DFT results

Q: What does r²SCAN give for ZnO (hexagonal, P63mc) with 6.25% Hf occupancy on the Zn site (2.6×10²¹ cm⁻³) (periodically repeated neutral impurity with 3m point symmetry, at the pure host's r2SCAN lattice constants, SOC not included) (remark: the same calculation in HSE06 missed its lab check; another form is close in energy, and other methods may prefer it)?
A: The optical effective mass along c (undoped host with as many electrons in rigid bands) is 0.676 m_e and the optical effective mass perpendicular to c (undoped host with as many electrons in rigid bands) is 0.722 m_e.

Task: estimate the r2SCAN+rVV10 result for a free-standing (0001) film of 7 cation layers cut from wurtzite (P63mc) ZnO (2×2 cell, with 2 × (OH⁻ added on the positive face and H⁺ added on the negative face), doped with 2 N for O and 1 O vacancy per 36 Å² cell, dopants in the outermost cation layer at the polarization's positive face) (remark: this method missed its lab check; unsure, as the film's gap is nearly or fully closed in r2SCAN+rVV10 with the dopants in the middle).
Answer: segregation energy from the film's middle (negative if favorable) -1.994 eV per N

Task: estimate the r2SCAN+rVV10 result for SF6 adsorbed on hydroxylated bixbyite Y2O3(111), with 3.1 bridging OH per nm² (coverage 0.52 per nm², reacted: split into SF3 (unbound) and 3 × F (on Y), 3 S-F bonds opened) (remark: not checked against measurements; other products may be lower).
Answer: reactive adsorption energy from the gas (negative if exothermic) -0.64 eV

Q: What does transition-state theory with Eckart tunneling on PW6B95-D3(BJ)//ωB97X-D3(BJ) give for the gas-phase protolysis Pt(MeCp)(CH3)3 + HBr → Pt(MeCp)(CH3)2Br + CH4 (remark: the same calculation in ωB97M-V missed its lab check on rates)?
A: The log10 of the rate constant in cm³ molecule⁻¹ s⁻¹ (100 °C, high-pressure limit) is -26.2, the log10 of the rate constant in cm³ molecule⁻¹ s⁻¹ (200 °C, high-pressure limit) is -23.6, the log10 of the rate constant in cm³ molecule⁻¹ s⁻¹ (300 °C, high-pressure limit) is -21.9 and the log10 of the rate constant in cm³ molecule⁻¹ s⁻¹ (400 °C, high-pressure limit) is -20.6.

Q: What does BEEF-vdW on rev-vdW-DF2 geometries give for an ordered monolayer of the phosphonic acid C11H26NO3P (R-PO(OH)2 → RPO3H* + ½ H2, R = 11-aminoundecyl) on Mo(110) (clean surface) (packing density 4.09 molecules/nm², 2 per supercell) (remark: not checked against measurements)?
A: The reaction energy per molecule (from the uncoated surface and the gas, negative if favourable) is -3.08 eV and the work function of the uncoated surface is 4.80 eV.

Q: What does r²SCAN give for an O atom (bonded to 3 In and 1 Ga; 3.75 Å from the defect) at an O vacancy (charge +2; the missing O was bonded to 2 In and 1 Ga; nearest metals Ga at 2.0 Å, In at 2.1 Å, In at 2.5 Å, In at 3.0 Å and In at 3.2 Å) in amorphous In-Ga oxide (In:Ga = 1:2) (remark: such values missed their lab check; a learned potential made the glass; the sign means little, as η is near 1)?
A: The quadrupole coupling C_Q of ¹⁷O is 5.20 MHz and the field-gradient asymmetry η is 0.91.

Q: What does HSE06 give for a three-N-backbonded Si dangling bond plus CH3 near the interface between Si3N4 and the polar faces of GaN (1.0 Å into amorphous Si3N4 from interface 2 (N face, (000-1), of GaN)) (remark: one site in one model; the site was built around H, so may be tight; a lower structure may be missing; not checked against measurements)?
A: The passivation reaction energy (negative if exothermic) exchanging atoms with graphite and H2 molecules (Fermi level at mid-gap of GaN) is -0.01 eV and the passivation reaction energy (negative if exothermic) from CH4, releasing 1/2 H2 (Fermi level at mid-gap of GaN) is 1.36 eV.

Q: What does PBEsol on HSE06 geometries give for the Pd_Al defect in α-Al2O3 (charge -1, spin 1, about C3 symmetry, nucleus: Al with 6 O at 1.89 to 1.95 Å, 2.68 Å from the atom with the most spin) (remark: the isotropic part lacks core polarization)?
A: The isotropic ²⁷Al hyperfine coupling a is -3.52 MHz and the axial ²⁷Al hyperfine coupling b (A∥ = a + 2b) is 0.66 MHz.

Task: estimate the DD-PBE0 on HSE06 geometries result for a Ti_Hf-Zr_Hf pair in m-HfO2 (charge -1, spin 1/2, about C1 symmetry, nucleus: Ti with 7 O at 2.03 to 2.32 Å, part of the defect and with the most spin).
Answer: net spin on the atom (in its Voronoi cell) 0.899 electrons

Q: What does PBE0-D3(BJ)/SMD//B3LYP-D4 give for the aqueous oxidation of the Si-Si bond of SiF2-Si on an edge of a ten-atom cage cut from silicon and capped with H, as on a (100) face (a cluster model of silicon) by H2O2 with HF (3 further explicit waters, etchant at 1 mol/L, its parts already together, multistep oxidation) (remark: this method missed its lab check; in ωB97M-V/SMD it lies below a neighboring minimum, so is no barrier from that side)?
A: The Gibbs energy of the first transition state relative to the separated reactants (Si-O forms and H transfer, 25 °C) is 42.1 kJ/mol.

Q: What does ωB97M-V/C-PCM//B3LYP-D4 give for Si-Si scission by HF(aq) (Si model cluster: SiH2(SiH3)-SiH3) (2 added explicit waters, c(etchant) = 1 mol/L, along the associative path) (remark: this method missed its lab check)?
A: The Gibbs energy barrier at 25 °C (largest rise from the reactants or any minimum reached first) is 143.2 kJ/mol and the log10 of the Eyring rate per bond in s⁻¹ (25 °C, 1 mol/L of etchant) is -12.3.

Q: What does ωB97X-D3(BJ) give for the transition state of the gas-phase abstraction Co(acac)2 + OH → Co(CH3C(O)CHC(CH2)O)(acac) + H2O (quintet path; acac: acetylacetonate)?
A: The C-H distance (breaking bond) is 1.22 Å, the C-H Mayer bond order (breaking bond) is 0.67, the O-H distance (forming bond) is 1.31 Å and the O-H Mayer bond order (forming bond) is 0.38.

Task: estimate the r²SCAN result for gallium at the Σ5 (001) twist grain boundary in face-centered cubic copper (solute coverage of one atom per 0.64 nm²) (remark: not checked against measurements).
Answer: free-surface segregation energy from a substitutional site in bulk Cu (negative if bound) (solute at its most stable site on either fracture surface) -0.42 eV

Task: estimate the HSE06 result for B on Si's site with added H near the interface of pseudomorphic Si0.75Ge0.25 on Si(001) (0.7 Å deep in Si0.75Ge0.25, measured from interface 1) (remark: one site in one model; shallow levels aren't counted).
Answer: stable charge across the gap of Si0.75Ge0.25 0.00 e

Task: estimate the HSE06 result for the Os_Al defect in AlN (charge -2, spin 3/2, about C3v symmetry, nucleus: Al with 4 N at 1.83 to 1.92 Å, 3.09 Å from the atom with the most spin, mean of 6 alike) (remark: the isotropic part lacks core polarization).
Answer: principal ²⁷Al hyperfine value (smallest in size) -0.65 MHz, principal ²⁷Al hyperfine value (middle in size) -2.47 MHz and principal ²⁷Al hyperfine value (largest in size) -2.82 MHz

Task: estimate the r²SCAN result for HfO2:La (Pca2₁, 6.25% cation-site substitution, 1.56% of O sites vacant for charge balance) ((111)-oriented film at -2% epitaxial strain, biaxial, one Hf30La2O63 special quasirandom structure, uniform switching through the Pbcm phase, oxygen ions passing through the cation planes) (remark: not checked against measurements).
Answer: switching barrier 154.8 meV per formula unit, energy of the reversed state relative to the start, with the dopants left in place 13.3 meV per formula unit and spontaneous polarization (half the charge switched along c) 66.4 μC/cm²